Formula	Symmetry	Case	Theory	Remark	Result
CaMnRuGe2	I-4m2	(100) surface, 8.0 Å film	r2SCAN	-	magnetization M 0.68 μB/atom
TiCoSi	P-62m, No. 189	Li on the Co site, 1 in 9	r2SCAN	-	lattice constant a 5.998 Å; c-axis length 3.687 Å; mean dopant–neighbour distance over the 12 closest atoms 2.662 Å; volume change per atom 1.131 %
HfSi	Fm-3m	-	AM05	-	bulk modulus B 129 GPa
TiNb2Ru3	P4/mmm, No. 123	Zr on the Ti site, 1 in 4	r2SCAN+rVV10	-	density of states within about 0.4 eV of the Fermi energy 0.899 states/eV per atom
BaSrSnO4	Cmcm, No. 63	-	rigid-ion Morse (force field)	-	transverse acoustic velocity v_T in polycrystalline form 2.911 km s⁻¹; elastic Debye temperature θ_D 385.8 K
ScIr2As2	Fmmm, No. 69	-	r2SCAN	-	average volume per atom 17.2 Å^3/atom
YAgCu	I4mm	Sc substituting for Y, 1 in 9	r2SCAN	-	density of states within about 0.4 eV of the Fermi energy 0.380 states/eV per atom
InGa2AlO6	R-3, No. 148	-	r2SCAN+D4	-	reciprocal of the direction-averaged inverse hole effective mass 1.872 m_0
K5AuO2Te	P4/mmm, No. 123	Pt on the Au site, 1 in 4	EV93	-	net spin magnetic moment per cell 1.005 μB; largest local spin magnetic moment μ_spin 0.517 μB
HgGeF6	R-3, No. 148	neutral Ge-on-Hg antisite, 32-atom cell	HSE06	-	theoretical largest energy gap near the Fermi level 3.832 eV; theoretical HOMO-LUMO energy gap ΔE_HL 3.832 eV
KAuS3	C2/c, No. 15	-	PBEsol	without LO-TO splitting	highest phonon wavenumber at q = 0 (without LO–TO splitting) 410 cm^-1
Ca2Pd3	-	(110) film, about 9 Å thick	optB88-vdW	-	work function 3.63 eV
W2MoVSe8	Pmm2, No. 25	neutral Se-site vacancy (site 4 of 4), 24-atom cell	HSE06	doubtful: the cells may be in different spin or electronic states, so their differences needn't come from the stated change	density of states within about 0.4 eV of the Fermi energy 0.098 states/eV per atom
MgAg5Zn	P4/mmm, No. 123	neutral Ag-site vacancy (12-fold site), 28-atom cell	r2SCAN	-	mean outward relaxation of the nearest neighbours around the defect -0.040 Å; max. displacement of host atoms 0.134 Å
Ra2PdO3 (0 0 1)	Immm, No. 71	13.5 Å film	LDA	-	density of states within about 0.2 eV of the Fermi energy 0.205 states/eV per atom
BaNi2Si (11-20)	R-3m, No. 166	12.0 Å film	HSE06	-	theoretical E_g 0.00 eV